Calculated properties

hydroxyl-covered monoclinic ZrO2(-111) with a bridging OH density of 4.5 × 10¹⁴ cm⁻², surface Zr atom (bonded to 7 O, and to O of the adsorbate; 1.2 Å below the adsorbate-free surface's top heavy atom) beside intact adsorbed CoCp(CO)2, at a coverage of 0.75/nm² by HSE06 ΔSCF on r²SCAN+rVV10 geometries (remark: its lab check passed, but had no case like this; less sure, as electrons probably drifted into a level that the hole pulls down; less sure for a transition metal in a compound) => binding energy offset of the zirconium 3d5/2 photoemission peak from the substrate's own peak 0.54 eV